| Formula | System | Theory | Remark | 0 K thermochemical threshold energy [eV] |
|---|---|---|---|---|
| gas-phase dissociative ionization e⁻ + 4-CF3C6H4NH2 → C7H5F3N (SMILES [NH]c1ccc(C(F)(F)F)cc1) + H⁺ + 2 e⁻ | parent molecule: 4-(trifluoromethyl)aniline | ωB97M-V//ωB97X-D3(BJ) | - | 17.44 |
| the gas-phase dissociative electron attachment e⁻ + Hf(SiH3)(OMe)3 → Hf(OMe)3⁻ + SiH3 | - | B2GP-PLYP-D3(BJ)//ωB97X-D3(BJ) | not checked against measurements | 2.58 |
| the gas-phase dissociative electron attachment e⁻ + ZrCl4(NMe3) → ZrCl3(NMe3)⁻ + Cl | - | ωB97M-V//ωB97X-D3(BJ) | not checked against measurements; a ground state's spin is unsure | 4.02 |
| gas-phase dissociative electron attachment e⁻ + Mo(NtBu)Me → Mo(NtBu)⁻ + CH3 | - | ωB97M-V//ωB97X-D3(BJ) | not checked against measurements | 2.06 |